Computed values

alpha-Al2O3 [R-3c], Ga on Al's site next to interstitial Cu, charge +3, spin 1, about C1 symmetry
functional: r2SCAN on HSE06 geometries
spin population summed over all Al atoms: -0.01 electrons
spin population summed over all Cu atoms: 0.94 electrons
spin population summed over all Ga atoms: 0.00 electrons
spin population summed over all O atoms: 1.06 electrons